compound & symmetry & functional & V/N [Å3/atom] \\
\hline
tetragonal Ge$_{3}$ZrTi$_{2}$O$_{9}$ & P4/mmm, tetragonal & PBEsol & 12.2 \\
rhombohedral TiNbCSi & R3m, rhombohedral & PBEsol & 13.3 \\
Sc5AlN6 & P4/mmm & PET-OMat-S+D3(BJ) (machine-learned potential) & 10.8 \\
monoclinic MgZn$_{3}$Cd$_{2}$O$_{6}$ & Cm, monoclinic & SevenNet-l3i5 (machine-learned potential) & 13.8 \\